DFT results

Task: estimate the anisotropic Eliashberg theory in PBEsol result for SrBiSb in P21/m.
Answer: superconducting transition temperature from anisotropic Eliashberg theory 1.1 K

Q: What does anisotropic Eliashberg theory in PBEsol give for LiRh2Ge in Fm-3m?
A: The superconducting transition temperature from anisotropic Eliashberg theory is 0.0 K.

Task: estimate the anisotropic Eliashberg theory in PBEsol result for Ti2OsRh in Fm-3m.
Answer: superconducting transition temperature from anisotropic Eliashberg theory 4.2 K

Task: estimate the anisotropic Eliashberg theory in PBEsol result for tetragonal YPdSi3 in I4mm.
Answer: superconducting transition temperature from anisotropic Eliashberg theory 4.6 K

Task: estimate the anisotropic Eliashberg theory in PBEsol result for cubic rhenium trioxide.
Answer: superconducting transition temperature from anisotropic Eliashberg theory 0.0 K

Task: estimate the anisotropic Eliashberg theory in PBEsol result for cubic SrPdSi in P213.
Answer: superconducting transition temperature from anisotropic Eliashberg theory 0.0 K

Task: estimate the anisotropic Eliashberg theory in PBEsol result for tetragonal Ti2NbH2 in I4/mmm.
Answer: superconducting transition temperature from anisotropic Eliashberg theory 10.5 K

Q: What does anisotropic Eliashberg theory in PBEsol give for cubic NbPdCu4 in F-43m?
A: The superconducting transition temperature from anisotropic Eliashberg theory is 2.4 K.

Q: What does anisotropic Eliashberg theory in PBEsol give for tetragonal Hf4PtAg in P4/mmm?
A: The superconducting transition temperature from anisotropic Eliashberg theory is 0.4 K.

Task: estimate the anisotropic Eliashberg theory in PBEsol result for hexagonal CuAs in P63/mmc.
Answer: superconducting transition temperature from anisotropic Eliashberg theory 3.6 K

Task: estimate the anisotropic Eliashberg theory in PBEsol result for tetragonal AgAu2 in I4/mmm.
Answer: superconducting transition temperature from anisotropic Eliashberg theory 0.0 K

Q: What does anisotropic Eliashberg theory in PBEsol give for orthorhombic La2Cu in Pnma?
A: The superconducting transition temperature from anisotropic Eliashberg theory is 4.1 K.

Task: estimate the anisotropic Eliashberg theory in PBEsol result for tetragonal MoPd4Pt4 in I4/mmm.
Answer: superconducting transition temperature from anisotropic Eliashberg theory 0.0 K

Q: What does anisotropic Eliashberg theory in PBEsol give for Sc2ZrP2H2 in R-3m?
A: The superconducting transition temperature from anisotropic Eliashberg theory is 0.0 K.

Task: estimate the anisotropic Eliashberg theory in PBEsol result for γ-magnesium silver antimonide.
Answer: superconducting transition temperature from anisotropic Eliashberg theory 0.0 K

Q: What does anisotropic Eliashberg theory in PBEsol give for hexagonal RaAu2 in P6/mmm?
A: The superconducting transition temperature from anisotropic Eliashberg theory is 0.0 K.

Task: estimate the anisotropic Eliashberg theory in PBEsol result for tetragonal Li2PdSi2 in I41/amd.
Answer: superconducting transition temperature from anisotropic Eliashberg theory 0.7 K

Task: estimate the anisotropic Eliashberg theory in PBEsol result for tetragonal Cu2As in P4/nmm.
Answer: superconducting transition temperature from anisotropic Eliashberg theory 0.3 K

Q: What does anisotropic Eliashberg theory in PBEsol give for orthorhombic La2Au in Cmc21?
A: The superconducting transition temperature from anisotropic Eliashberg theory is 1.6 K.

Task: estimate the anisotropic Eliashberg theory in PBEsol result for cubic LiMgPtSi in F-43m.
Answer: superconducting transition temperature from anisotropic Eliashberg theory 1.1 K

Q: What does anisotropic Eliashberg theory in PBEsol give for cubic KBi2 in Fd-3m?
A: The superconducting transition temperature from anisotropic Eliashberg theory is 3.1 K.
As measured, it has a superconducting temperature of 3.58 K.

Task: estimate the anisotropic Eliashberg theory in PBEsol result for tetragonal LaRuN2 in P4/mmm.
Answer: superconducting transition temperature from anisotropic Eliashberg theory 4.1 K

Q: What does anisotropic Eliashberg theory in PBEsol give for TcP in Pnma?
A: The superconducting transition temperature from anisotropic Eliashberg theory is 3.1 K.

Task: estimate the anisotropic Eliashberg theory in PBEsol result for Mg2RhH6 in Fm-3m.
Answer: superconducting transition temperature from anisotropic Eliashberg theory 70.4 K